Calculated properties

formula; space group; system; method; calculated band-gap energy [eV]
ordered Sr0.5Ca0.5PbTe2; Imma; Imma-ordered, unlike-pair fraction 46%; GW (G0W0 from PBEsol); 2.40